Sr4ZnTl (P4/mmm) by GGA-PBEsol => bulk modulus B$_0$ 20 GPa
Ga$_4$BSb$_5$ (I$\bar{4}$) by GGA-PBEsol => bulk modulus B$_0$ 59 GPa